- CaFAt (P4/nmm, no. 129), 2D sheet, 2-layer slab: rVV10 ionization potential 5.83 eV
- Li₇TaO₆ (R3, no. 146): DFT-PBEsol calculated largest eigenvalue gap in the neighborhood of the Fermi level 4.426 eV, calculated gap between the highest occupied and lowest unoccupied levels 4.426 eV
- Sc₅CuS₈ (F-43m, no. 216), neutral v_Sc center (6-fold site), 28 atoms per supercell: DFT (r2SCAN) (remark: doubtful: the moment doesn't fit the electron count, so bands are partly filled on this k-mesh) net magnetic moment of the simulation cell (spin only) 2.778 μB, largest atomic spin magnetic moment 0.365 μB
- δ-molybdenum mononitride (P6₃mc, no. 186), Re_Mo center (site 1 of 2), site fraction 1/16: HSE03 electronic density of states near the Fermi level (within about 0.4 eV) 0.283 states/eV per atom
- CaY2Te3, (010) film, about 9 Å thick, with Mg for the outermost Ca: rMS-RPBEl work function φ 2.68 eV
- TaNbMo₂S₈ (Pmm2, no. 25): vdW-DF-cx electronic density of states near the Fermi level (within about 0.4 eV) 0.356 states/eV per atom
- KAcSeTe (R3m), (11-20) surface, 9.3 Å film: HSE12 ionization potential 5.02 eV
- magnesium dititanate (MgTi₂O₅) (C2/c, no. 15), Sc_Ti center, site fraction 1/12: hybrid DFT (HSE06) substitution energy 1.90 eV